First-principles data

- amorphous In-Ga-O with In:Ga = 1:2, O atom (bonded to 3 In and 1 Ga; 3.24 Å from the defect) at interstitial H (charge -1; as a hydroxyl; nearest metals In at 2.5 Å, In at 2.5 Å, Ga at 2.5 Å, Ga at 2.6 Å and In at 2.6 Å): LAK on r2SCAN geometries (remark: such values missed their lab check; a learned potential made the glass; metals trap two of the electrons, and in HSE06 such forms are almost never as stable as charge +1; the sign means little, as η is near 1) ¹⁷O quadrupole coupling C_Q (eQV_zz/h) 3.53 MHz
- amorphous 1:1:4 indium-gallium-zinc oxide, O atom (bonded to 2 In and 2 Zn at 2.02 to 2.23 Å), pristine, quenched model 6: DFT-r2SCAN (remark: such values missed their lab check; a learned potential made the glass) ¹⁷O quadrupole coupling C_Q (eQV_zz/h) -3.27 MHz, EFG tensor asymmetry 0.56
- amorphous In-Zn-O with In:Zn = 1:1, O atom (bonded to 2 In and 1 Zn; 3.46 Å from the defect) at an O vacancy (charge +2; the missing O was bonded to 1 In and 3 Zn; nearest metals In at 1.9 Å, Zn at 2.2 Å, Zn at 2.6 Å, Zn at 3.0 Å and Zn at 3.3 Å): LAK on r2SCAN geometries (remark: such values missed their lab check; a learned potential made the glass; includes a lasting rearrangement of the glass) ¹⁷O quadrupole coupling C_Q (eQV_zz/h) 4.51 MHz
- amorphous In-Ga oxide (In:Ga = 2:1), O atom (bonded to 4 In; 3.87 Å from the defect) at an O vacancy (charge 0; the missing O was bonded to 2 In and 1 Ga; nearest metals In at 1.6 Å, Ga at 1.7 Å, In at 2.6 Å, In at 3.3 Å and In at 3.6 Å): LAK on r2SCAN geometries (remark: such values missed their lab check; a learned potential made the glass) ¹⁷O quadrupole coupling C_Q (eQV_zz/h) -1.87 MHz
- amorphous 1:2:1 indium-gallium-zinc oxide, O atom (bonded to 2 Ga and 1 Zn; to 2 Ga and 2 Zn without the defect; 2.91 Å from the defect) at an O vacancy with one H 3.3 Å away (charge -1; as H on metal; the missing O was bonded to 2 Ga and 1 Zn; the metals nearest to the vacant site are In at 1.5 Å, Ga at 1.8 Å, Zn at 2.1 Å, In at 3.2 Å and Ga at 3.3 Å): DFT-r2SCAN (remark: such values missed their lab check; a learned potential made the glass; metals trap two of the electrons, and in HSE06 such forms are almost never as stable as charge +1) ¹⁷O quadrupole coupling C_Q (eQV_zz/h) 5.29 MHz, EFG tensor asymmetry 0.13
- amorphous In-Ga-O with In:Ga = 3:1, O atom (bonded to 3 In; to 4 In without the defect; 2.40 Å from the defect) at an O vacancy holding one H (charge -1; as H on metal; the missing O was bonded to 4 In; nearest metals In at 1.7 Å, In at 2.3 Å, In at 2.4 Å, In at 2.7 Å and In at 3.2 Å): LAK on r2SCAN geometries (remark: such values missed their lab check; a learned potential made the glass; it may ionize in a larger cell; metals trap two of the electrons, and in HSE06 such forms are almost never as stable as charge +1) ¹⁷O quadrupole coupling C_Q (eQV_zz/h) 3.34 MHz
- amorphous 1:3:2 indium-gallium-zinc oxide, O atom (bonded to 2 Ga and 1 Zn; 3.81 Å from the defect) (the higher in coupling of 2 such) at an O vacancy with one H 3.8 Å away (charge -1; as H on metal; the missing O was bonded to 3 Ga; the metals nearest to the vacant site are Ga at 1.4 Å, In at 2.1 Å, Zn at 2.4 Å, Ga at 3.3 Å and Ga at 3.4 Å): DFT-r2SCAN (remark: such values missed their lab check; a learned potential made the glass; metals trap two of the electrons, and in HSE06 such forms are almost never as stable as charge +1) ¹⁷O quadrupole coupling C_Q (eQV_zz/h) 5.50 MHz, EFG tensor asymmetry 0.04
- a-InGaZnO₄ (cooling rate 3 K/ps), O atom (bonded to 1 In and 2 Ga; 3.52 Å from the defect) at an O vacancy with one H 3.6 Å away (charge -1; as H on metal; the missing O was bonded to 2 In and 1 Zn; the metals nearest to the vacant site are Zn at 1.4 Å, Ga at 1.5 Å, In at 2.4 Å, Zn at 2.9 Å and Zn at 3.5 Å): DFT-r2SCAN (remark: such values missed their lab check; a learned potential made the glass; metals trap two of the electrons, and in HSE06 such forms are almost never as stable as charge +1) ¹⁷O quadrupole coupling C_Q (eQV_zz/h) 5.83 MHz, EFG tensor asymmetry 0.58
- amorphous In-Ga-O with In:Ga = 1:5, O atom (neighbours Ga at 1.90 Å (which has 4 O), Ga at 2.00 Å (3 O), Ga at 2.02 Å (3 O), In at 2.31 Å (6 O); 2.87 Å from the defect) at an O vacancy holding one H (charge -1; as H on metal; the missing O was bonded to 3 Ga; nearest metals Ga at 2.0 Å, Ga at 2.2 Å, Ga at 2.2 Å, Ga at 3.4 Å and In at 3.5 Å): DFT-r2SCAN (remark: such values missed their lab check; a learned potential made the glass; it may ionize in a larger cell; metals trap two of the electrons, and in HSE06 such forms are almost never as stable as charge +1) ¹⁷O quadrupole coupling C_Q (eQV_zz/h) -2.75 MHz, EFG tensor asymmetry 0.54
- amorphous 3:2:1 indium-gallium-zinc oxide, O atom (neighbours Ga at 1.87 Å (which has 4 O), Zn at 1.91 Å (3 O), In at 2.18 Å (5 O), In at 2.48 Å (6 O); 2.47 Å from the defect) at an O vacancy (charge +2; the missing O was bonded to 2 In, 1 Ga and 1 Zn; nearest metals In at 2.3 Å, In at 2.3 Å, Ga at 2.3 Å, Zn at 2.4 Å and Ga at 3.6 Å): DFT-r2SCAN (remark: such values missed their lab check; a learned potential made the glass; includes a lasting rearrangement of the glass) ¹⁷O quadrupole coupling C_Q (eQV_zz/h) -1.97 MHz, EFG tensor asymmetry 0.25
- amorphous 10:1:1 indium-gallium-zinc oxide, O atom (bonded to 3 In; 3.29 Å from the defect) at an O vacancy (charge 0; the missing O was bonded to 4 In; nearest metals In at 1.7 Å, In at 2.0 Å, In at 2.5 Å, In at 2.9 Å and Zn at 3.7 Å): LAK on r2SCAN geometries (remark: such values missed their lab check; a learned potential made the glass; the sign means little, as η is near 1) ¹⁷O quadrupole coupling C_Q (eQV_zz/h) -2.47 MHz
- amorphous Ga-Zn-O with Ga:Zn = 5:1, O atom (bonded to 3 Ga; 3.37 Å from the defect) at an O vacancy (charge +2; the missing O was bonded to 2 Ga and 1 Zn; nearest metals Ga at 2.0 Å, Ga at 2.1 Å, Zn at 2.5 Å, Ga at 3.6 Å and Zn at 3.7 Å): HSE06 on r2SCAN geometries (remark: such values missed their lab check; a learned potential made the glass) ¹⁷O quadrupole coupling C_Q (eQV_zz/h) 5.61 MHz
- amorphous 4:1:1 indium-gallium-zinc oxide, O atom (bonded to 2 In, 1 Ga and 1 Zn at 1.86 to 2.39 Å), pristine, quenched model 7: DFT-r2SCAN (remark: such values missed their lab check; a learned potential made the glass) ¹⁷O quadrupole coupling C_Q (eQV_zz/h) 3.52 MHz, EFG tensor asymmetry 0.78
- amorphous Ga-Zn-O with Ga:Zn = 1:1, O atom (bonded to 2 Ga and 1 Zn; 3.20 Å from the defect) at an O vacancy holding one H (charge +1; as H on metal; the missing O was bonded to 2 Ga and 1 Zn; nearest metals Ga at 1.6 Å, Ga at 2.0 Å, Zn at 2.5 Å, Zn at 3.1 Å and Zn at 3.3 Å): DFT-r2SCAN (remark: such values missed their lab check; a learned potential made the glass) ¹⁷O quadrupole coupling C_Q (eQV_zz/h) -3.20 MHz, EFG tensor asymmetry 0.77
- amorphous 1:4:1 indium-gallium-zinc oxide, O atom (bonded to 3 Ga at 1.84 to 1.98 Å), pristine, quenched model 5: HSE06 on r2SCAN geometries (remark: such values missed their lab check; a learned potential made the glass) ¹⁷O quadrupole coupling C_Q (eQV_zz/h) 5.28 MHz
- amorphous 2:3:1 indium-gallium-zinc oxide, O atom (bonded to 2 In and 2 Ga; 2.79 Å from the defect) at an O vacancy (charge 0; the missing O was bonded to 1 In and 2 Ga; nearest metals In at 1.6 Å, Ga at 1.8 Å, Ga at 2.1 Å, In at 2.9 Å and In at 3.6 Å): HSE06 on r2SCAN geometries (remark: such values missed their lab check; a learned potential made the glass) ¹⁷O quadrupole coupling C_Q (eQV_zz/h) -3.55 MHz